- tetragonal TiCo2Ni (#123): MACE-MPA-0 (machine-learned potential) lowest zone-centre optic mode frequency (negative when imaginary) 173.9 cm⁻¹